Computed values

Calculations on the band of the torsion of OH bonded to Si (mixed with the motion of the slab's own bonds; skeletal bend at Si bonded to four O; one mode per cell) at the reacting site before the step O-H* + (O)2Hf(NEtMe)2* → (O)3Hf(NEtMe)* + HNEtMe (earlier: Hf(NEtMe)4 binds at O-H and loses NEtMe as HNEtMe, then the grafted group loses NEtMe as HNEtMe to another O-H) on amorphous SiO2 with 4.1 OH per nm² (1.5 nm² cell) with DFT-PBEsol (remark: not checked against measurements; one small patch, and a learned potential made the glass; less sure, as it couples to atoms that were held) yield an infrared intensity (per cell, field normal to the surface) of 0.9 km/mol.

With r2SCAN ΔSCF on r2SCAN+rVV10 geometries, we obtain for a Cl atom (bonded to P; one of 3 alike) of intact adsorbed PCl3 on Ir(111)-(2×2)-O (θ = 1/4, fcc sites) (coverage 0.98 per nm²) (remark: not checked against measurements; at best metastable, as a reacted form is lower) a core-level Cl 2p3/2 binding-energy shift (relative to Cl bonded to P in gaseous PCl3, after adding the adsorbate-free surface's work function) of -1.55 eV, an initial-state part of the Cl 2p3/2 shift (relative to Cl bonded to P in gaseous PCl3, after adding the adsorbate-free surface's work function) of 0.74 eV and a final-state (screening) part of the Cl 2p3/2 shift (relative to Cl bonded to P in gaseous PCl3, after adding the adsorbate-free surface's work function) of -2.29 eV.